DFT results

In5As3PSb (space group P1) by DFT (r2SCAN) → ΔE_mix vs. I-4 In5As4Sb and I-4 In5P4Sb 1.048 meV/atom
In5As2P2Sb (space group P1) by DFT (PBEsol) → ΔE_mix vs. I-4 In5As4Sb and I-4 In5P4Sb 1.588 meV/atom